Compound & Symmetry & System & Functional & Mean lateral strain ε$_{lat}$ [%] \\
\hline
PtNi$_{7}$ & P$\bar{6}$m2 & under uniaxial strain of +0.5% in the [11$\bar{2}$0] direction & DFT-PBEsol & -0.156 \\
Ag4Cu3Al & I4/mmm & +2.4% uniaxial strain along [001] & DFT-r2SCAN & -0.963 \\
Co2PtPd & P4/mmm & -1% uniaxial strain along [001] & DFT-PBEsol & 0.312 \\
CaYPd$_{4}$Si$_{2}$P$_{2}$ & P4mm & under uniaxial strain of +3% in the [110] direction & DFT-r2SCAN & -1.000 \\
rhombohedral perovskite BiAlO$_{3}$ & - & under uniaxial strain of -1.2% in the [11$\bar{2}$0] direction & DFT-HSE06 & 0.388 \\
Hg$_{3}$ZnS$_{2}$Se$_{2}$ & P3m1 & under uniaxial strain of +0.5% in the [1$\bar{1}$00] direction & DFT-r2SCAN & -0.188 \\
IrRh$_{6}$In & P4/mmm & under uniaxial strain of +3% in the [001] direction & DFT-r2SCAN & -0.869 \\
Ga$_{2}$Al$_{4}$N$_{3}$As$_{3}$ & P3m1 & under uniaxial strain of +1.6% in the [1$\bar{1}$00] direction & DFT-PBEsol & -0.461 \\
Be$_{2}$HgZn$_{2}$Se$_{5}$ & R3m & under uniaxial strain of +1.5% in the [11$\bar{2}$0] direction & DFT-r2SCAN & -0.424 \\
geikielite (magnesium titanium trioxide) & - & under uniaxial strain of -4.5% in the [0001] direction & DFT-HSE06 & 0.855 \\
C40 vanadium disilicide & P6$_{2}$22 & under uniaxial strain of +1% in the [0001] direction & DFT-r2SCAN & -0.164 \\
RbMg4Sb3 & P4/mmm & -1% uniaxial strain along [001] & DFT-HSE06 & 0.128 \\
Hf2Ni2AlAs & I-42d & +2% uniaxial strain along [001] & DFT-HSE06 & -0.498 \\
GeSc4Se7 & P-3m1 & +1.5% uniaxial strain along [11-20] & r²SCAN+rVV10 & -0.355 \\
wurtzite AlAs & P63mc & +1% uniaxial strain along [0001] & DFT-PBEsol & -0.199 \\
FeGe2 & I4/mcm & +1.5% uniaxial strain along [001] & DFT-r2SCAN & -0.199 \\
V$_{2}$CoIrSi$_{2}$ & P$\bar{4}$m2 & under uniaxial strain of +1% in the [110] direction & DFT-HSE06 & -0.316 \\
Sc2Ru3Co & R-3m & +1% uniaxial strain along [0001] & DFT-PBEsol & -0.265 \\
Sr$_{2}$ScTaO$_{6}$ & P4/mmm & under uniaxial strain of +1% in the [001] direction & DFT-r2SCAN & -0.172 \\
α-B2O3 & P3121 & -1.5% uniaxial strain along [0001] & DFT-r2SCAN & 0.085 \\
gamma-gallium monoselenide & - & under uniaxial strain of +0.8% in the [1$\bar{1}$00] direction & HSE06+D3 & -0.225 \\
TaW$_{4}$MoAs$_{6}$ & P3m1 & under uniaxial strain of +0.8% in the [0001] direction & DFT-r2SCAN & -0.475 \\
3R-tungsten(IV) sulfide & R3m & under uniaxial strain of +0.5% in the [1$\bar{1}$00] direction & HSE06+D3 & -0.112 \\
Ni3Sn-type Ni$_{3}$In & - & under uniaxial strain of -0.8% in the [0001] direction & DFT-r2SCAN & 0.246 \\